geikielite (magnesium titanate) [R-3], Cu dopant on a Ti site, dopant: Cu, 7.14%; DFT (PBEsol); net spin magnetic moment per cell: 1 μ_B; maximum site-projected spin moment: 0.428 μ_B
La2GeS5 [Pbam], neutral Li interstitial, 32-atom cell; r2SCAN meta-GGA; calculated energy separation between the highest filled and lowest empty states: 0.000 eV
Hf3Ti2In, (010) slab, t_film ≈ 13 Å, surface ∥ parent {110}_tet, Al replacing the outermost Ti; HSE06 hybrid DFT; density of electronic states g(E) within roughly 0.2 eV on either side of the Fermi level: 0.953 states/eV per atom
Ba6NO3F2 [C2/m]; vdW-DF-C09; density of electronic states g(E) within roughly 0.4 eV on either side of the Fermi level: 0.190 states/eV per atom
Sc4RhPd3 [P4/mmm], (110) surface, 11.3 Å film; r2SCAN meta-GGA; surface energy: 1.35 J/m^2
ordered Cd0.4Zn0.6S(100) [C2], film thickness 17.6 Å; r2SCAN+SOC (remark: doubtful: it includes the strain energy of another functional's geometry); surface energy: 0.92 J/m^2
α-PbO2-type titanium dioxide, Re dopant on a Ti site, site fraction 1/8; r2SCAN meta-GGA; net spin magnetic moment per cell: 3 μ_B; maximum site-projected spin moment: 1.551 μ_B
CoPtNi2 [I4/mmm], (100) surface, 3.6 Å film; DFT (PBEsol); net spin moment: 0.97 μB/atom
In2Se [C2/m]; HSE06 hybrid DFT (remark: doubtful: it includes the strain energy of another functional's geometry); ΔH_f: -0.32 eV atom⁻¹
Mg2Ag2In, (100) slab, ca. 8 Å thick, in the ordered crystal's own setting, outermost Ag sites occupied by Cu; SCAN+rVV10; work function φ: 3.90 eV
Ti3Nb3GeSi2(10-10) [P-62m], film thickness 11.8 Å; HSE06 hybrid DFT; calculated band gap: 0.00 eV
Y3Sc2AlN6 [C2/m], neutral Sc-on-Y antisite (site 2 of 2), 36-atom cell, from the pure elements; DFT (PBEsol); energy of formation: -0.51 eV
Mg3CdS4 [P-43m]; r2SCAN meta-GGA; volume per atom: 23.3 Å³ per atom
In3Al3PAs5 [Pm], Te substituting for As (site 3 of 5), 1 in 10; DFT (PBEsol) (remark: doubtful); energy of substitution: 0.76 eV
Fe6NiPtN2 [Fm-3m]; r2SCAN meta-GGA; ΔH_f: -0.14 eV atom⁻¹
Ba2LaRhO6(110) [Fm-3m], film thickness 12.0 Å; BLYP (remark: doubtful: it includes the strain energy of another functional's geometry); surface energy: 0.93 J/m^2
MgCdHgS3, (010) slab, ~8 Å slab cut parallel to the {100} planes of the tetragonal parent structure; DFT (PBEsol); E_vac − E_CBM: 4.37 eV
ordered Ga0.75Al0.25P0.25Sb0.75, (11-20) slab, thickness: approx. 8 Å, indexing: ordered cell; DFT (PBEsol); E_vac − E_CBM: 3.99 eV
HfTa4CN3 [Cm]; vdW-DF-cx; density of electronic states g(E) within roughly 0.4 eV on either side of the Fermi level: 0.375 states/eV per atom
ε-dititanium nitride, Hf dopant on a Ti site, dopant: Hf, 6.25%; HSE06 hybrid DFT; density of electronic states g(E) within roughly 0.4 eV on either side of the Fermi level: 0.351 states/eV per atom
Nb3In [P4/mmm]; optB86b-vdW (remark: doubtful); average v_F: 3.110 10⁵ m/s
SrMg2Au [Cmcm], K substituting for Sr, 1 in 8; r2SCAN meta-GGA; energy of substitution: 1.15 eV
In2GaPSb2(100) [I-4m2], film thickness 8.7 Å; r2SCAN meta-GGA; ionization potential (IP): 4.77 eV
GeSiN2O [Cc], (010) surface, 5.6 Å film; DFT-LDA; calculated band gap: 2.10 eV